DFT results

With Stillinger-Weber (force field), we obtain for Zn5S3TeSe (space group P1) an energy relative to the composition-weighted average of Zn5S3Se2 and Zn5S3Te2 in their C2 forms of 5.234 meV atom⁻¹.